Q: What does PBEsol ΔSCF on r2SCAN+rVV10 geometries give for an N atom (in C6H16MoN3; bonded to C and Mo) of the adsorbed product of the step O-Mo(NtBu)2(NMe2)* → O-Mo(NtBu)(NMe2)(NH)* + Me2C=CH2 (earlier: Mo(NtBu)2(NMe2)2 binds at O-H and loses NMe2 as HNMe2) on α-cristobalite SiO2 (101) with silanol number α_OH = 4.9 nm⁻² (single silanols) (0.61 nm⁻² coverage) (remark: its lab check passed, but had no case like this; the product may have lower forms)?
A: The N 1s core-electron binding energy (CEBE) from the adsorbate-free substrate's vacuum level on a scale anchored to one measured line is 403.34 eV.

Task: estimate the r2SCAN result for an O atom (bonded to 1 In and 2 Ga; 2.90 Å from the defect) at an O vacancy holding one H (charge +1; as H on metal; the missing O was bonded to 3 In and 1 Ga; nearest metals In at 2.2 Å, Ga at 2.3 Å, In at 2.3 Å, In at 2.7 Å and Ga at 3.6 Å) in amorphous InGaZnO4 (remark: not checked against measurements; a learned potential made the glass; without the cell's charged background, about 0.2 eV higher per unit of positive charge; with the core hole its sign may differ).
Answer: initial-state oxygen 1s core-electron binding energy minus its mean value in the film without defects 0.12 eV and O 1s binding energy shift without final-state effects, relative to the same atom in the absence of the defect -0.03 eV

Task: estimate the HSE06 ΔSCF on r2SCAN+rVV10 geometries result for an O atom (in OH; bonded to H, and to Si of the surface; donating an H bond to N) of reacted atomic O (turned into OH (with H from the slab, on Si)) on β-Si3N4(0001) with 6.0 Si-H and 6.0 NH per nm² (0.67 nm⁻² coverage) (remark: its lab check passed, but had no case like this; other products may be lower).
Answer: O 1s core-electron binding energy (CEBE) from the adsorbate-free substrate's vacuum level on a scale anchored to one measured line 536.43 eV

Task: estimate the HISS result for V_O defect in the interface region of a-HfO2 on a-InGaZn4O7 (site with 1 In and 3 Zn neighbors in amorphous InGaZn4O7, 4.0 Å away from interface 1) (remark: one site in one model; shallow levels aren't counted; a nearby site is lower; a lower state of another sort isn't counted; a lower structure may be missing).
Answer: equilibrium trap charge state with E_F at E_v of a-InGaZn4O7 2 e and equilibrium defect charge in the n-type limit, E_F = E_C of amorphous InGaZn4O7 0.00 e

Task: estimate the DD-r2SCAN result for N on O's site next to N on O's site in α-Al2O3 (R-3c) (in its lowest form at each charge) (remark: not checked against measurements).
Answer: Ω_rel at q = 0 3.8 Å³, dE_f/dε for biaxial strain in the (001) plane, tension positive, q = 0 -183 meV/%, dE_f/dε for uniaxial stress ∥ [100] (ε > 0 in tension, q = 0, min. over orientations) -94 meV/% and highest slope of formation energy vs. tensile strain among defect orientations, uniaxial stress along [100], charge 0 -25 meV/%

Task: estimate the scalar-relativistic r2SCAN result for an isolated pair of neutral K and Os atoms (lowest electronic state found, relative to the separate atoms) (remark: not checked against measurements; lacks spin-orbit coupling, which matters here).
Answer: interatomic potential at 1 Å 140.3 eV, interatomic potential at 1.1 Å 88.62 eV, interatomic potential at 1.2 Å 56.79 eV, interatomic potential at 1.3 Å 36.57 eV, interatomic potential at 1.4 Å 23.43 eV and interatomic potential at 1.5 Å 14.56 eV

Task: estimate the transition-state theory on r2SCAN+rVV10 (no better than guessing on published processes) result for the initial uptake of PCl3 with no inhibitor on bare Ge(100), with buckled dimers (p(2×2)) versus amorphous SiO2 with 4.1 OH per nm² (precursor at 10 Pa) (remark: this method missed its lab check on sticking probabilities; first steps on ideal surfaces, not a film's selectivity; one patch of a glass that a learned potential made; the slab has a lower form; this approach missed its lab check on selectivity; uptake on bare Ge may be too low).
Answer: log10 uptake rate ratio (bare Ge to SiO2) at 400 °C 9.7

Q: What does r2SCAN give for an O atom (neighbours Ga at 1.92 Å (which has 5 O), In at 2.05 Å (5 O), In at 2.16 Å (6 O); 2.69 Å from the defect) at interstitial H (charge -1; as H on metal; nearest metals Zn at 1.5 Å, Ga at 2.1 Å, In at 2.6 Å, In at 3.2 Å and Ga at 3.5 Å) in a-In–Ga–Zn–O with cation ratio In:Ga:Zn = 2:1:1 (remark: such values missed their lab check; a learned potential made the glass; usually not the lowest form at this charge)?
A: The ¹⁷O NMR quadrupolar coupling parameter C_Q is 4.94 MHz and the η (EFG) is 0.20.

Q: What does BEEF-vdW on rescaled rev-vdW-DF2 geometries give for As_Si in C54-TiSi2(131) (Si/Ti termination, site depth 4.6 Å) (cell edges a₀ < b₀ < c₀) (remark: the same calculation in rev-vdW-DF2 missed its lab check on pure metals)?
A: The E_form(As_Si) with respect to AsH3(g) − 3/2 H2(g) and solid Si is -0.63 eV.

Task: estimate the r2SCAN result for Mg on Hf's site in monoclinic HfO2 (P21/c) (charge -2).
Answer: on-site IFC of Mg (softest axis) 6.7 eV/Å², on-site IFC of Mg (intermediate axis) 8.1 eV/Å² and on-site spring constant k_max of magnesium in the direction of greatest stiffness 9.5 eV/Å²

Q: What does ωB97X-D3(BJ) give for gaseous MoOCl(NMe2)⁺ (doublet, cation of: chloro(dimethylamido)oxomolybdenum)?
A: The Cl Hirshfeld spin population is 0.03 and the Hirshfeld spin population of the NMe2 group is -0.06.

Q: What does optB88-vdW on rev-vdW-DF2 geometries give for an ordered monolayer of the phosphonic acid C11H26NO3P (R-PO(OH)2 → RPO3H* + ½ H2, R = 11-aminoundecyl) on clean ruthenium (0001) surface (4.54 molecules per square nanometre, with 2 in the computational cell) (remark: this kind of calculation missed its lab check; such changes were mostly too negative; noisy by about 0.05 eV)?
A: The work function shift ΔΦ on coating is -2.95 eV.

Q: What does rev-vdW-DF2 give for MoCl5* + Si* → MoCl4* + SiCl* on Mo(321) (remark: this method missed its lab check; the barrier may be far too high, as the path may not begin at the reactant's lowest pose; only an estimate, as no saddle converged)?
A: The activation energy relative to the separately adsorbed reactants is 2.10 eV.

Q: What does r2SCAN+rVV10//rev-vdW-DF2 give for CH3CH(CH2)NC* + O* → CH3C(CH2)NC* + OH* on Ni(111) (remark: not checked against measurements)?
A: The reaction energy with each species adsorbed separately is -0.40 eV.

Task: estimate the r2SCAN+rVV10 result for initially bare Ge(100), with buckled dimers (p(2×2)), after adsorbing 9.4 N per nm² (1.28 nm² cell) (remark: a rebuilt layer, which a real surface needn't reach).
Answer: back bonds broken per computational cell 21

Task: estimate the HSEsol result for a nearest-neighbor F_O–Cu_Zn pair in ZnO (zinc(II) oxide) (lowest-energy configuration for each charge state) (remark: not checked against measurements).
Answer: charge-state transition level (+1/0) referenced to the VBM 2.04 eV, shift per unit pressure of the (+1/0) defect level measured from the valence band edge, E_T − E_V -1 meV/GPa and ∂(E_CBM − ε(+1/0))/∂P 16 meV/GPa

Task: estimate the HSE06-D3(BJ)//r2SCAN+rVV10 with a ωB97M-V cluster correction result for the etch step (*Si)GeBr3 + H(g) → *Si• + GeHBr3(g) (H• breaking the last Ge-Si back bond, from the Ge side) on (111) surface of silicon with one H atop every top-layer Si atom (1.15 nm² supercell) (remark: not checked against measurements; its electronic state is in doubt).
Answer: reaction energy to the adsorbed products, referenced to the separated reactants, excluding desorption -0.81 eV and energy change on desorption of the gaseous product 0.52 eV

Q: What does HISS give for the Ru_Zr defect in m-zirconium oxide (N↑ − N↓ equivalent to 2 μB at q = 0 and 1 μB at q = -1) (remark: such values missed their lab check)?
A: The luminescence band width at 0 K for capture of an electron by the defect with charge 0 is 0.58 eV.

Q: What does r2SCAN+rVV10//rev-vdW-DF2 give for SiH2I2 on Si-terminated tetragonal MoSi2(112) with 12.1 preadsorbed O atoms per nm² (supercell area of 1.24 nm²) (remark: the same calculation in rev-vdW-DF2 missed its lab check on clean surfaces; the surface itself rearranges; the layer has a lower arrangement that the search missed; may include a further rebuilding of the surface; it binds differently on the clean surface)?
A: The E_ads − E_ads(clean surface), positive if weaker is -0.10 eV.

Q: What does LDA give for P42/nmc tetragonal Hf0.75Zr0.25O2, Sc on 6.25% of cation sites, compensating O vacancies on 1.56% of O sites (zero stress, one Hf23Zr7Sc2O63 special quasirandom structure (SQS)) (remark: the same calculation in r2SCAN+rVV10 missed its lab check; functionals disagree widely)?
A: The one third of the trace of the static dielectric tensor at fixed strain is 44.5, the smallest principal component of the clamped static dielectric tensor is 20.0, the intermediate principal value of the clamped static dielectric tensor is 54.4 and the greatest principal value of the static relative permittivity tensor at zero strain change is 59.3.

Task: estimate the r2SCAN+rVV10 result for a surface Cu atom (bonded to 9 Cu, and to Si of the adsorbate; 0.1 Å above the adsorbate-free surface's top heavy atom) beside reacted Si2Cl6 (split into Cl5Si2 (on Cu) and Cl (on Cu)) on bare Cu(111) (coverage 1.14 per nm²) (remark: other products may be lower).
Answer: shortest Cu–Cu bond length 2.49 Å, maximum Cu–Cu bond length 2.57 Å and interatomic distance of the Cu-Si bond (substrate to adsorbate) 2.74 Å

Task: estimate the r2SCAN-D4//ωB97X-D3(BJ) result for the gas-phase dissociative ionization e⁻ + SiFBrI → SiFI⁺ + Br + 2 e⁻ (remark: not checked against measurements).
Answer: thermochemical threshold at 0 K 11.69 eV

Q: What does PBE0-D3(BJ)/SMD//B3LYP-D4 give for the aqueous cleavage of the Si-O bond of SiF3-OB(OH)3⁻ (a cluster model of borosilicate glass) by acid hydrolysis with H3O⁺ (3 further explicit waters, etchant at 1 mol/L, associative path) (remark: this method missed its lab check)?
A: The Gibbs free energy barrier at 25 °C (largest rise from the reactants or any preceding minimum) is 28.3 kJ/mol and the log10 k (Eyring, per bond, k in s⁻¹, 25 °C, 1 M etchant) is 7.8.

Q: What does r2SCAN on r2SCAN+rVV10 geometries give for the reaction Si-O + HF → Si-F + H-O of one molecule with one Si-O bond in borophosphosilicate glass with three B and two P to 14 Si (modelled as Si28B6P4O75) (at one 1.6 Å bond picked for a low transition state, with the attacked Si bonded to 4 O, and the leaving O to 2 Si at an angle of 138° to the bond) (remark: not checked against measurements; the glass is a bond-switching model)?
A: The pre-reactive complex energy relative to the separated reactants (free molecule and empty glass) is -0.25 eV.